{"compound": "Cd₃SnSe₄", "space_group": "#121", "system": "thallium incorporated on the tin sublattice (Tl_Sn), sublattice concentration 1/4", "method": "r2SCAN", "ΔE_sub [eV]": -0.12}
{"compound": "tetragonal lead(II) titanate", "space_group": "#99", "system": "chromium incorporated on the titanium sublattice (Cr_Ti), sublattice concentration 1/8", "method": "PBEsol", "calculated largest spacing between adjacent energy levels near the Fermi level [eV]": 0.724, "calculated energy separation between the highest filled and lowest empty states [eV]": 0.000}
{"compound": "Al5AsTe2Se2", "space_group": "Immm", "method": "LDA", "formation enthalpy [eV/atom]": -0.36}
{"compound": "Zr₈C₅N₃", "space_group": "#166", "method": "r2SCAN", "density of states N(E) averaged over approximately EF ± 0.4 eV [states/eV per atom]": 0.219}
{"compound": "BaSrMgAs₂", "space_group": "#36", "method": "PET-OMAD-S (machine-learned potential)", "mean atomic volume [Å³/atom]": 29.8}
{"compound": "Nb₂Pd", "space_group": "#140", "system": "(100) surface plane, film thickness 9.5 Å", "method": "BEEF-vdW", "density of states N(E) averaged over approximately EF ± 0.2 eV [states/eV per atom]": 1.198}
{"compound": "Cu₂CoSiO₅", "space_group": "#12", "system": "chromium incorporated on the cobalt sublattice (Cr_Co), sublattice concentration 1/4", "method": "LDA+U", "M_tot per cell [μB]": 19, "maximum spin magnetic moment on a single atom [μB]": 2.948}
{"compound": "SrAlO₃", "space_group": "#221", "method": "PBEsol", "density of states N(E) averaged over approximately EF ± 0.4 eV [states/eV per atom]": 0.723, "arithmetic mean of the Voigt and Reuss shear moduli [GPa]": 76.64, "E_Hill [GPa]": 198.7, "elastic constant C11 [GPa]": 282.9, "elastic constant C12 [GPa]": 102.0, "elastic constant C44 [GPa]": 68.57}